Computed values

compound  system  functional  remark  isotropic ⁵³Cr hyperfine coupling constant [MHz]  anisotropic hyperfine constant b of ⁵³Cr (A∥ = a + 2b) [MHz]
elemental silicon (Si)  Au–Cr defect pair (Au_Si–Cr_i), charge +1, spin 1, about C3v symmetry, nucleus: Cr with 9 Si at 2.49 to 2.77 Å and 1 Au at 2.59 Å, part of the defect and with the most spin  HSE06  transition-metal guests' couplings missed their lab check; may be spin-contaminated; the orbital term is left out, and may be large  44.5  2.65